DFT results

elemental silicon (Si), Ti interstitial (Ti_i), charge +1, spin 3/2, about Td symmetry, nucleus: Si with 4 Si at 2.35 to 2.36 Å, 4.53 Å from the atom with the most spin, mean of 12 alike; DD-PBE0 on HSE06 geometries (remark: the isotropic part lacks core polarization); ²⁹Si Fermi contact term: -3.31 MHz; anisotropic ²⁹Si hyperfine constant b (A∥ = a + 2b): -0.11 MHz
HfO2, polar orthorhombic phase (Pca21), (011) film at +3% biaxial strain, uniform polarization reversal with the polar and spacer layers swapping roles; r2SCAN (remark: not checked against measurements); energy barrier for polarization reversal: 26.0 meV per formula unit; spontaneous polarization Ps (half the switched charge along c): 40.3 μC/cm2
amorphous SiO2 with 4.1 OH per nm², band of the O-H stretch of hydrogen-bonded OH bonded to Si (one mode per cell) at the reacting site before the step O-H* + (O)2HfCl2* → (O)3HfCl* + HCl (earlier: HfCl4 binds at O-H and loses Cl as HCl, then the grafted group loses Cl as HCl to another O-H), 1.5 nm² cell; PBEsol (remark: such values missed their lab check in r2SCAN+rVV10; one small patch, and a learned potential made the glass); harmonic frequency ω: 3414 cm^-1
clean ruthenium (0001) surface, reaction [C6H17N2Si]* + CoCp(CO)2 → [C6H17N2Si]Co(C5H5)(CO)* + CO (CoCp(CO)2 = dicarbonyl(cyclopentadienyl)cobalt) at a full inhibitor layer of bis(dimethylamino)dimethylsilane (bound by SiMe2(NMe2)2 → SiC6H17N2* + ½ H2; 1.9 per nm²), 1.57 nm² cell; r2SCAN+rVV10 (remark: not checked against measurements; its electronic state is in doubt); apparent activation energy relative to the separated reactants: 1.31 eV; reaction barrier from the adsorbed state: 1.85 eV